Calculated properties

Task: estimate the LDA result for Sn2 Te5 V2 (P-3m1) (on the lattice of Ge2V2Te5).
Answer: D(E) averaged from about 0.2 eV below to about 0.2 eV above E_F 0.816 states/eV per atom, spin polarization near the Fermi level 92.22 % and largest atomic spin magnetic moment 2.574 μ_B

Task: estimate the WC result for Ti2VIr3 (P3m1) (at 6 GPa).
Answer: D(E) averaged from about 0.2 eV below to about 0.2 eV above E_F 0.846 states/eV per atom

Task: estimate the PBEsol result for Li2Cd2NAs (R3m) (at 5 GPa).
Answer: D(E) averaged from about 0.2 eV below to about 0.2 eV above E_F 0.094 states/eV per atom

Task: estimate the LDA result for rock-salt tantalum(IV) carbide.
Answer: D(E) averaged from about 0.2 eV below to about 0.2 eV above E_F 0.310 states/eV per atom and mean Fermi velocity ⟨v_F⟩ 9.666 10⁵ m/s